Simulation summary

We ran PBE on RbPb2O6I (Fm-3m) and found that its effective mass of electrons is 0.40 m_e.
We ran r2SCAN on monoclinic YSc2InN4 (P2/m) ([001] axis strained uniaxially by +0.5%) and found that its effective mass of electrons is 0.33 m_e.
When triclinic ordered Ga4Sn0.5Ge0.5O8 (P-1) (-2% biaxial strain parallel to (010)) is calculated with PBEsol, the effective mass of electrons is 0.27 m_e.
We ran PBE on cubic Mg2AlTaO6 (Fm-3m) and found that its effective mass of electrons is 0.31 m_e.
We ran r2SCAN on SnC (R3m) (+1.5% biaxial strain in the (0001) plane) and found that its effective mass of electrons is 0.07 m_e.
We ran PBEsol on trigonal ordered Mg0.5Zn0.5O (P3m1) and found that its effective mass of electrons is 0.26 m_e.
We ran PW91 on rhombohedral Al4C3 (-0.8% biaxial strain parallel to (0001)) and found that its effective mass of electrons is 0.35 m_e.
When a sheet of MgSn2O3 (uniaxial Δa/a_0 = +1%, with a the shortest lattice vector) is calculated with r2SCAN, the effective mass of electrons is 0.83 m_e.
We ran GLLB-SC on a sheet of ordered W0.5Mo0.5Se2 (in-plane ε_xx = ε_yy = +1%) and found that its effective mass of electrons is 0.41 m_e.
We ran RPBE on hexagonal Sc2ZnSiO6 (P-6m2) and found that its effective mass of electrons is 0.59 m_e.
We ran PBE on MgCdZn2O4 (Amm2) (-0.75% uniaxial strain along [010]) and found that its effective mass of electrons is 0.18 m_e.
When Cs2PbSnI6 (Pmc21) (+1.5% biaxial strain in the (001) plane, other dimensions held) is calculated with PBE, the effective mass of electrons is 0.51 m_e.
We ran LDA on tetragonal KHF2 (I4/mcm) ([100] axis strained uniaxially by +0.75%) and found that its effective mass of electrons is 0.55 m_e.
When monoclinic CaCdBr4 (C2/m) is calculated with r2SCAN, the effective mass of electrons is 0.39 m_e.
We ran PBEsol+U on cubic BaTiO3 (+2% axial strain along [001] at fixed cross-section) and found that its effective mass of electrons is 0.63 m_e. As measured, BaTiO3 (P4mm) has an electron mass of 6.5 m_e (n-type).
We ran PBE on cubic NaLaSn2O6 (Fm-3m) and found that its effective mass of electrons is 0.20 m_e.
We ran GFN1-xTB (tight binding) on tetragonal AlB3N4 (P-4m2) (+3% biaxial strain parallel to (110)) (remark: doubtful) and found that its effective mass of electrons is 1.85 m_e.
We ran LDA on β-SnS (Cmcm) (remark: doubtful: the gap is so narrow that the bands may be inverted) and found that its effective mass of electrons is 0.20 m_e. Experimentally, SnS (orthorhombic, Pnma) has an electron mass of 0.45 m_e (density-of-states).
When orthorhombic AlB3N3P (Pmm2) (pressure: 3 GPa) is calculated with LDA, the effective mass of electrons is 0.37 m_e.
When Al5BN6 (P3m1) (at 7.5 GPa) is calculated with r2SCAN, the effective mass of electrons is 0.38 m_e.
We ran optB86b-vdW on LiSbO3 (R-3) (on the lattice of LiBiO3) and found that its effective mass of electrons is 0.40 m_e.
We ran r2SCAN on orthorhombic ordered Hf0.75Zr0.25O2 (Cmmm) (remark: doubtful) and found that its effective mass of electrons is 0.99 m_e.
When tetragonal ordered Zr0.5Ti0.5O2 (I-4m2) is calculated with r2SCAN, the effective mass of electrons is 0.81 m_e.
We ran PW91 on 3C-SiC (+3% axial strain along [110] at fixed cross-section) and found that its effective mass of electrons is 0.31 m_e. In experiments on unstrained SiC (zincblende, F-43m), the electron mass is 0.31 m_e.